First-principles data

At the r²SCAN ΔSCF on r²SCAN+rVV10 geometries level, a C atom (bonded to 3 H and C) of intact adsorbed butanal on amorphous SiO$_{2}$ after drying, with 1.4 free OH/nm² and exposed, strained Si centers (coverage 0.69 per nm²) (remark: not checked against measurements; one small patch, and a learned potential made the glass; the surface is metastable, as it has a lower form; at best metastable, as a reacted form is lower) shows a core-level C 1s binding-energy shift (relative to C bonded to 3 H and C in gaseous butanal) of 0.37 eV, an initial-state part of the C 1s shift (relative to C bonded to 3 H and C in gaseous butanal) of 1.14 eV and a final-state (screening) part of the C 1s shift (relative to C bonded to 3 H and C in gaseous butanal) of -0.77 eV. At the r²SCAN-D4//ωB97X-D3(BJ) level, the gas-phase dissociative ionization e⁻ + IrMeCl3 → IrMeCl2⁺ + Cl + 2 e⁻ (remark: not checked against measurements; a ground state's spin is unsure) shows a thermochemical threshold energy at 0 K of 11.61 eV.